| Formula | Space group | System | Theory | Result |
|---|---|---|---|---|
| (0 2 1)-oriented orthorhombic Nb-Mo-Ni compound NbMoNi6 surface | Pmm2 | no spin | r2SCAN | surface energy 2.58 J/m2 |
| monoclinic Mg2Si2As3P | C2 | - | r2SCAN | bulk modulus 69 GPa |